{"compound": "two-step thermal ALD of Ru on Ru(10-11) with a (DMPD)(EtCp)Ru half-cycle followed by the O3 half-cycle", "system": "doses: 10 Pa for 2 s then 100 Pa for 10 s, with 5 s purges, dmpd: 2,4-dimethylpentadienyl", "method": "a mean-field microkinetic model on optB88-vdW//rev-vdW-DF2 (worse than guessing on published processes)", "remark": "this model missed its lab check; the model has no sink for the precursor's carbon, so any that stays limits growth; saturation is unsure, as dense layers rebuild the surface; self-limited growth", "net growth per cycle (GPC) of Ru at 200 °C [atoms/nm²]": 0.61, "net growth per cycle (GPC) of Ru at 300 °C [atoms/nm²]": 0.95, "net growth per cycle (GPC) of Ru at 400 °C [atoms/nm²]": 0.80}